{"formula": "Zr₅Zn₄Si₄", "sg": "I4/m", "xc": "DFT-r2SCAN", "absorption of a small sphere in water (400 to 700 nm) [μm²/μm³]": 11, "absorption of a small sphere in water (700 to 1350 nm) [μm²/μm³]": 5.1}
{"formula": "EuRhO₃", "sg": "Pnma", "xc": "DFT-HSE06", "calculated least direct gap [eV]": 1.86}
{"formula": "CaAg2F6", "sg": "P-1", "xc": "r2SCAN+rVV10", "field gradient Vzz (Ag) [×10²¹ V/m²]": -18.5, "field gradient's asymmetry (Ag)": 0.34, "field gradient Vzz (Ca) [×10²¹ V/m²]": -1.35, "field gradient's asymmetry (Ca)": 0.77, "quadrupole coupling size (Ca) [MHz]": 1.34, "highest NQR line (Ca) [MHz]": 0.268}
{"formula": "BaSr4Fe5O15", "sg": "P4/mmm", "xc": "r2SCAN+U", "states at the Fermi level [per eV per atom]": 0.11}
{"formula": "Cu₂PtO₄", "sg": "C2/m", "xc": "DFT-r2SCAN", "net magnetic moment [μB per atom]": 0.00}
{"formula": "Ac2SF4", "sg": "R-3m", "xc": "DFT-r2SCAN", "field gradient Vzz (Ac) [×10²¹ V/m²]": 18.7, "field gradient's asymmetry (Ac)": 0.00, "field gradient Vzz (S) [×10²¹ V/m²]": -1.57, "field gradient's asymmetry (S)": 0.00, "quadrupole coupling size (S) [MHz]": 2.64, "highest NQR line (S) [MHz]": 1.32}
{"formula": "Ru₂MoGa", "sg": "Fm3̄m", "xc": "DFT-r2SCAN", "formation energy [eV per atom]": -0.17}
{"formula": "RbCa2Ta3O10", "sg": "P4/mmm", "xc": "GW (G0W0@r2SCAN)", "calculated band gap [eV]": 4.30}
{"formula": "FrAgAu2S2", "sg": "C2/m", "xc": "r2SCAN+rVV10", "energy above hull [meV/atom]": 0.0, "density [g/cm³]": 7.62, "formation energy with spin-orbit coupling [eV/atom]": -0.496}
{"formula": "La₂AgIn", "sg": "P4/mmm", "xc": "DFT-r2SCAN", "width of hyperbolic range [eV]": 0.00, "mean interband ε2 from 800 to 2500 nm": 33}
{"formula": "CuZnGe2O6", "sg": "C2/c", "xc": "DFT-r2SCAN", "electron mass (along b) [m_e]": 5.0, "electron mass (at 16° from the normal to the bc plane) [m_e]": 5.2, "electron mass (at 16° from c) [m_e]": 18}
{"formula": "SrN₂", "sg": "I4/mmm", "xc": "DFT-r2SCAN", "wavelength (dip in reflectance) [nm]": 540, "reflectance (dip in reflectance) [%]": 41}